Calculated properties

r2SCAN meta-GGA gives Si5As2 in C2/m, no. 12 a mean atomic volume of 22.2 Å3/atom.
HSE06 hybrid DFT gives Sr3MoO6 in P21/c, no. 14 a calculated direct band gap of 3.75 eV.
r2SCAN meta-GGA predicts that MoTe in P63/m, no. 176 has a bulk elastic modulus of 19 GPa.
r2SCAN+rVV10 gives WTe2I in Pmmn, no. 59 a calculated bandgap of 0.00 eV.
r2SCAN meta-GGA predicts that Ag10In6P7(001) in P-4m2, no. 115 has a surface energy σ of 0.80 J m⁻².
DFT (PBEsol) predicts that CoBe3Al2 in P63/mmc, no. 194 has a shear modulus μ of 91 GPa and a modulus of elasticity of 224 GPa.
r2SCAN+U gives MgMnF4 in P2/c, no. 13 a shear modulus μ of 37 GPa and a modulus of elasticity of 97 GPa.
a learned potential predicts that NiSc4N3 in P4mm, no. 99 (pair: N Ni) has a lowest two-atom swap energy from a machine-learned potential (MLIP-relaxed cells, no DFT relaxation) of 5.82 eV.
HSE06 hybrid DFT predicts that AgGaGe2AsP3 in P1, no. 1 has a calculated bandgap of 0.91 eV.
r2SCAN meta-GGA predicts that CaCo2O4 in Fd-3m, no. 227 has a net magnetic moment μ of 0.00 μB per atom.
r2SCAN+rVV10 gives ZnInNS in R3m a bulk elastic modulus of 109 GPa.
r2SCAN meta-GGA gives KNaPtTe(010) in Pmmn, no. 59 a surface energy σ of 0.26 J m⁻².
r2SCAN meta-GGA predicts that LiScPt in F-43m, no. 216 has a theoretical density of 6.96 g/cm³, an E_compound − E_competing phases of 191 meV/atom, a cohesive energy of 4.47 eV/atom and a total density of states (TDOS) at EF of 0.32 per eV per atom.
HSE06 hybrid DFT gives hexagonal YGaO3 in P63cm a calculated direct band gap of 4.76 eV.
As measured, Mg3Bi2 (amorphous) has a band gap of 0.15 eV (film). HSE06 hybrid DFT gives Mg3Bi2 in Ia-3 a calculated bandgap of 1.02 eV.
phonons alone in r2SCAN, at 300 K gives LiLaZn12 in Fm-3c, no. 226 (spin-orbit: if heavy) a phonon-limited electrical resistivity at 300 K (r2SCAN, including any spin-orbit correction) of 21.77 μΩ-cm and a r2SCAN electron mean free path at 300 K, including any spin-orbit correction of 17.9 nm.